{"compound": "Zr2ScRu3P3 (zirconium scandium ruthenium phosphide)", "space_group": "Amm2", "method": "PBE", "volume [Å³/atom]": 15.3}
{"compound": "AuCuSn2", "space_group": "Pnnm", "method": "PBEsol", "volume [Å³/atom]": 20.5}